DFT results

formula; method; remark; result
Pmmn Cu3Al(100) on R-3m CuAlO2(01-12); r²SCAN+rVV10; this method failed a lab check: work of separation; work of separation per unit area 0.97 J/m^2
monolayer GaS on PdBi2; r²SCAN+rVV10; -; "work of adhesion W_adh for rigid separation 0.263 J/m^2; height of the monolayer above the substrate surface 3.601 Å; work function Φ of the contact 3.839 eV; shift of the vacuum level caused by the 2D overlayer 0.070 eV"
amorphous Sc0.8Zn0.2O1.4/gallium nitride; r²SCAN with hybrid band edges; a learned potential made the glass; ΔEv (semiconductor relative to the insulator) 0.891 eV
Fm-3m RbH(100) on F-43m BN(110); r²SCAN+rVV10; -; "work of separation per unit area 0.77 J/m^2; shortest interatomic distance across the interface 1.23 Å; interface dipole -2.70 eV"
lanthanum hexaboride/aluminum nitride (0001); r²SCAN with HSE06 band edges; this method failed its lab check; "Schottky barrier height for electrons 2.21 eV; Schottky barrier height for holes 3.40 eV"
amorphous alumina/crystalline W3VC4 interface; r²SCAN with HSE06 band edges; "a learned potential made the glass; doubtful"; Schottky barrier height for holes 4.035 eV
LaScO3/PbHfO3 on PbHfO3(001); a dielectric-dependent hybrid + spin-orbit coupling; this method failed a lab check: barrier for electrons; ΔEc (second layer relative to the first layer) -1.793 eV
orthorhombic palladium tetrafluoride (110) on wurtz-stannite AgCd2GaS4(110); r²SCAN+rVV10; -; "work of separation per unit area 1.56 J/m^2; shortest interatomic distance across the interface 1.65 Å; interface dipole 3.44 eV"